PdNiSi2 (Pmn2_1, orthorhombic), (010) slab, 5.4 Å thin film by r2SCAN → density of states N(E) averaged over approximately EF ± 0.2 eV 0.645 states/eV per atom
TiTaS2Te2 (C2/m, monoclinic) by r²SCAN+rVV10 → density of states N(E) averaged over approximately EF ± 0.2 eV 0.528 states/eV per atom
dilithium cuprate (Li2CuO2) (Immm, orthorhombic) by PBE → density of states N(E) averaged over approximately EF ± 0.2 eV 0.619 states/eV per atom
chromium orthoniobate (CrNbO4) (I-4m2, tetragonal), (100) slab, 5.8 Å thin film by AM05 → density of states N(E) averaged over approximately EF ± 0.2 eV 0.269 states/eV per atom, spin polarization near the Fermi level 79.30 %, max. atomic spin moment ms 2.659 μ_B
W2MoSi6 (C2/m), (100) surface, 17.8 Å film by PBE → density of states N(E) averaged over approximately EF ± 0.2 eV 0.255 states/eV per atom
L10 PtFe, (110) slab, 3.8 Å thin film by PBEsol → density of states N(E) averaged over approximately EF ± 0.2 eV 0.961 states/eV per atom, spin polarization near the Fermi level -56.48 %, max. atomic spin moment ms 3.053 μ_B
Nb3CN2 (Immm, orthorhombic), (001) slab, 18.8 Å thin film by PBE → density of states N(E) averaged over approximately EF ± 0.2 eV 0.417 states/eV per atom
vanadium metal (V) (Im-3m, cubic), (110) slab, 8.5 Å thin film by PBE → density of states N(E) averaged over approximately EF ± 0.2 eV 1.627 states/eV per atom